DFT results

crystal	symmetry	system	functional	γ_surf [J/m²]
CdIn2GeN4	I-42m	(102) surface	r2SCAN+rVV10	1.8